Simulation summary

LaNbSi3 (space group P63/mmc); PET-MAD-S 1.6 (machine-learned potential); formation energy from the elements: -0.68 eV per atom
orthorhombic KCsSiF2Br2Cl2 (space group No. 22); DFT-r2SCAN; formation energy from the elements: -2.19 eV per atom
monoclinic PtSn2VS7Te (space group No. 8); LAK (remark: doubtful: it includes the strain energy of another functional's geometry); formation energy from the elements: -0.50 eV per atom
monoclinic GaAl5In2P6Sb2 (space group No. 8); PET-OMAD-S (machine-learned potential); formation energy from the elements: -0.29 eV per atom
InAl4Sb5 (space group Imm2); DFT-PBEsol; formation energy from the elements: -0.10 eV per atom
hexagonal AlAuTi (space group No. 187); r2SCAN+SOC (remark: doubtful: it includes the strain energy of another functional's geometry); formation energy from the elements: -0.54 eV per atom
orthorhombic CoTiGe (space group No. 62); DFT-PBEsol; formation energy from the elements: -0.69 eV per atom
tetragonal Ni8Te (space group No. 139); DFT-PBEsol (remark: doubtful: two programs disagree under PBEsol); formation energy from the elements: 0.00 eV per atom